DFT results

BaPtAl$_{6}$ (P4/mmm, no. 123), neutral Ba monovacancy (V$_\text{Ba}$), 32-atom supercell, elemental reference states
functional: r2SCAN meta-GGA
formation energy: 3.15 eV

Sc3Hf5N8 (R-3m), neutral Sc vacancy, 32-atom cell, from the pure elements
functional: r2SCAN meta-GGA
formation energy: 3.26 eV

HfTi$_{3}$N (Pmn2$_{1}$, no. 31), neutral Ti monovacancy (V$_\text{Ti}$) (13-fold site), 30-atom supercell, elemental reference states
functional: HSE06 hybrid DFT
remark: doubtful: it includes the strain energy of another functional's geometry
formation energy: 3.27 eV

MgVRuCo (F$\bar{4}$3m, no. 216), neutral antisite Mg on the Co sublattice (Mg$_\text{Co}$), 32-atom supercell, elemental reference states
functional: r2SCAN meta-GGA
formation energy: 1.39 eV

Cd$_{7}$ZnSe$_{5}$Te$_{3}$ (P3m1, no. 156), neutral Cd monovacancy (V$_\text{Cd}$) (site 6 of 7), 48-atom supercell, elemental reference states
functional: MACE-MPA-0+D3(BJ) (machine-learned potential)
formation energy: 1.72 eV

Ba$_{2}$AgB$_{2}$O$_{6}$ (C2/m, no. 12), neutral O monovacancy (V$_\text{O}$) (site 1 of 2), 66-atom supercell, elemental reference states
functional: r2SCAN meta-GGA
formation energy: 2.96 eV

CaCuBN (P4/nmm, no. 129), neutral Cu monovacancy (V$_\text{Cu}$), 32-atom supercell, elemental reference states
functional: r2SCAN+D3(BJ)
remark: doubtful
formation energy: 1.00 eV

Mg$_{2}$ZrRh (C2/m, no. 12), neutral Rh monovacancy (V$_\text{Rh}$), 32-atom supercell, elemental reference states
functional: HSE06 hybrid DFT
remark: doubtful: it includes the strain energy of another functional's geometry
formation energy: 2.69 eV

TiRu$_{3}$Al$_{2}$ (P4/mmm, no. 123), neutral antisite Al on the Ru sublattice (Al$_\text{Ru}$) (next to 8 Al), 24-atom supercell, elemental reference states
functional: SevenNet-0 (machine-learned potential)
formation energy: 0.03 eV

Cu6MnWSe8 (P-4m2), neutral Se vacancy (next to 3 Cu and 1 Mn), 32-atom cell, from the pure elements
functional: HSE06 hybrid DFT
remark: doubtful: it includes the strain energy of another functional's geometry
formation energy: 0.80 eV

SrZr$_{2}$Pt$_{2}$ (I4/mmm, no. 139), neutral Sr monovacancy (V$_\text{Sr}$), 25-atom supercell, elemental reference states
functional: MACE-MPA-0 (machine-learned potential)
formation energy: 2.40 eV

In4Se3S, neutral In vacancy (site 3 of 8) in a sheet, 32-atom cell, from the pure elements
functional: r2SCAN meta-GGA
remark: doubtful: the cells may differ in a second way, such as a distortion that only some of them made, so their differences needn't come from the stated change
formation energy: 2.91 eV

TiNbZnSn (Pmmm, no. 47), neutral antisite Sn on the Ti sublattice (Sn$_\text{Ti}$), 32-atom supercell, elemental reference states
functional: r2SCAN meta-GGA
formation energy: 1.85 eV

KLiPdCl$_{6}$ (P312, no. 149), neutral interstitial Cl (Cl$_\text{i}$), 27-atom supercell, elemental reference states
functional: HSE06 hybrid DFT
remark: doubtful: it includes the strain energy of another functional's geometry
formation energy: 1.27 eV

ScIr2In (Fm-3m), neutral In vacancy, 32-atom cell, from the pure elements
functional: DFT (PBEsol)
formation energy: 3.54 eV

Ga$_{6}$AlSb$_{7}$ (Cm, no. 8), neutral antisite Sb on the Ga sublattice (Sb$_\text{Ga}$) (site 4 of 6), 42-atom supercell, elemental reference states
functional: DFT (PBEsol)
formation energy: 1.72 eV

Ca$_{2}$Ni$_{4}$ZnP$_{3}$ (P$\bar{4}$m2, no. 115), neutral interstitial C (C$_\text{i}$), 30-atom supercell, elemental reference states
functional: r2SCAN meta-GGA
formation energy: 2.04 eV

Ga$_{2}$AlP$_{3}$ (P3m1, no. 156), neutral Al monovacancy (V$_\text{Al}$) (site 1 of 2), 36-atom supercell, elemental reference states
functional: DFT-LDA
remark: doubtful: it includes the strain energy of another functional's geometry
formation energy: 4.96 eV

MnRh (Pm$\bar{3}$m, no. 221), neutral Mn monovacancy (V$_\text{Mn}$), Mn-rich case, periodic cell with 32 atoms
functional: BEEF-vdW
remark: doubtful: it includes the strain energy of another functional's geometry
formation energy: 1.72 eV

Ti$_{2}$WPd$_{3}$Ge$_{3}$ (Amm2, no. 38), neutral Ge monovacancy (V$_\text{Ge}$) (next to 6 Pd, 2 Ti and 1 W), 36-atom supercell, elemental reference states
functional: r2SCAN meta-GGA
formation energy: 1.37 eV

Y$_{2}$RuPt$_{3}$Ga$_{4}$ (P$\bar{4}$m2, no. 115), neutral antisite Pt on the Ga sublattice (Pt$_\text{Ga}$) (site 1 of 3), 30-atom supercell, elemental reference states
functional: PET-OMAD-S (machine-learned potential)
formation energy: 0.71 eV

La$_{4}$Pt$_{3}$Ni (Pmm2, no. 25), neutral La monovacancy (V$_\text{La}$) (next to 1 Ni and 6 Pt), 32-atom supercell, elemental reference states
functional: PET-OMat-S (machine-learned potential)
formation energy: 2.71 eV

Ta2IrAl3 (P63/mmc), neutral Ir-on-Ta antisite, 36-atom cell, from the pure elements
functional: DFT (PBEsol)
formation energy: 0.19 eV

cesium copper tribromide (I4/mmm, no. 139), neutral Br monovacancy (V$_\text{Br}$) (site 2 of 2), 30-atom supercell, elemental reference states
functional: GAM
remark: doubtful: it includes the strain energy of another functional's geometry
formation energy: 0.30 eV

Hf$_{4}$AlC$_{2}$Te (P$\bar{6}$m2, no. 187), neutral antisite Hf on the Al sublattice (Hf$_\text{Al}$), 32-atom supercell, elemental reference states
functional: r2SCAN meta-GGA
formation energy: 1.68 eV

Zr$_{4}$Zn$_{3}$Al (P4/mmm, no. 123), neutral Zn monovacancy (V$_\text{Zn}$) (site 1 of 2), 32-atom supercell, elemental reference states
functional: r2SCAN+SOC
remark: doubtful: it includes the strain energy of another functional's geometry
formation energy: 1.99 eV

In5AlAs6 (Pm), neutral As vacancy (site 3 of 6), 24-atom cell, from the pure elements
functional: MACE-MPA-0 (machine-learned potential)
formation energy: 1.94 eV

SnPt$_{3}$Se$_{8}$ (P2/m, no. 10), neutral antisite Se on the Pt sublattice (Se$_\text{Pt}$) (site 3 of 3), 24-atom supercell, elemental reference states
functional: HSE06+D3(BJ)
remark: doubtful: it includes the strain energy of another functional's geometry
formation energy: 2.06 eV

In$_{3}$Ga$_{3}$P$_{4}$Sb$_{2}$ (P1, no. 1), neutral Ga monovacancy (V$_\text{Ga}$) (next to 1 In, 1 P and 2 Sb), 36-atom supercell, elemental reference states
functional: HSE06 hybrid DFT
remark: doubtful: it includes the strain energy of another functional's geometry
formation energy: 2.65 eV

MnPt$_{2}$Se$_{6}$, neutral Pt monovacancy (V$_\text{Pt}$) in a sheet, 27-atom supercell, elemental reference states
functional: r2SCAN meta-GGA
formation energy: 3.27 eV

CaCoNiSi$_{2}$ (I$\bar{4}$m2, no. 119), neutral antisite Ni on the Si sublattice (Ni$_\text{Si}$), 25-atom supercell, elemental reference states
functional: DFT (PBEsol)
formation energy: 1.81 eV

PdTl$_{2}$F$_{5}$ (P4/mmm, no. 123), neutral interstitial F (F$_\text{i}$), 32-atom supercell, elemental reference states
functional: r2SCAN meta-GGA
remark: doubtful
formation energy: -1.99 eV